According to r2SCAN meta-GGA, Ga1 In2 P2 Sb1(010) in Cm, No. 8 (t_film = 8.4 Å) has an ionization potential (IP) of 5.15 eV.
According to HSE06 hybrid DFT, Ca5 N2 S2 in C2/m, No. 12 has a calculated bandgap of 2.40 eV.
At the DFT (PBEsol) level, a slab model of the (100) surface of Nb2 Se1 (t ≈ 14 Å, outermost Nb atoms replaced with Sb) shows an electron work function of 4.19 eV.
At the optPBE-vdW level, Cu1 Ni1 Ti4 in P4/mmm, No. 123 shows an average volume per atom of 15.1 Å3/atom.